DFT results

Formula & Space group & System & Theory & Ionization potential [eV] \\
\hline
Ag$_{2}$SnSe$_{3}$ & - & slab model of the (010) surface, ~13 Å slab cut parallel to {110} of the cubic parent structure, with Te occupying the outermost Se sites & HSE06 & 4.96 \\
trigonal SnGeSiO$_{6}$(11$\bar{2}$0) slab & No. 149 & 9.6 Å slab & LDA & 8.07 \\
Ag2GeTe3 & Cmc21 & (110) surface, 6.6 Å film & PBEsol & 5.10 \\
monoclinic ZnSb$_{2}$(001) slab & No. 14 & 4.3 Å slab & BEEF-vdW & 5.05 \\